| Crystal | System | Method | Remark | Gibbs energy of the first transition state relative to the separated reactants (Si-O forms, 25 °C) [kJ/mol] | Gibbs energy of the first intermediate relative to the separated reactants (adduct, 25 °C) [kJ/mol] |
|---|---|---|---|---|---|
| aqueous Si(OSiH<sub>3</sub>)<sub>3</sub>-OSiH<sub>3</sub> + H<sub>3</sub>PO<sub>4</sub> reaction (Si–O cleavage, SiO<sub>2</sub> cluster model) | 3 extra explicit H2O, [etchant] = 1 M, associative pathway | r2SCAN-D4/SMD//B3LYP-D4 | this method missed its lab check | 61.0 | 51.8 |